DFT results

| Compound | Case | Method | Remark | in-plane IR intensity per cell (x + y) [km/mol] |
|---|---|---|---|---|
| α-cristobalite SiO2(101) surface with 4.9 single silanol groups per nm² | band of the Hf-O stretch of OH bonded to Hf (mixed with the motion of the slab's own bonds; the higher in wavenumber of 2 such; one mode per cell) at the reacting site after the step Hf-O-H* + SiH(NMe2)3 → Hf-O-SiH(NMe2)2* + HNMe2 (earlier: HfCl4 binds at O-H and loses Cl as HCl, then H2O replaces the grafted group's Cl with OH, releasing HCl (three times)), 1.6 nm² surface cell | PBEsol | not checked against measurements; the product may have lower forms; less sure, as it couples to atoms that were held; rough, from few k-points | 12 |